Compound	Method	Remark	Energy of the highest point on the proposed path relative to the gas-phase reactant [eV]
loss of one H atom from adsorbed SiH2F2 to the Rh(211) surface, leaving SiHF2* and H*	optB88-vdW//rev-vdW-DF2	the same calculation in rev-vdW-DF2 missed its lab check; it probably has a faster way to split; no saddle, as the path falls straight to the products; a reactant or product has no intact minimum; further bonds break past the saddle	-1.80